Calculated properties

Within r2SCAN+rVV10, TaCoB (Pmmn) is found to have a volume of 10.8 Å³/atom.
Within r2SCAN+rVV10, Ca₃₅TaN₁₂Te₁₈ (P1) (remark: the magnetic order is undecided) is found to have a magnetic moment of 0.00 μB/atom.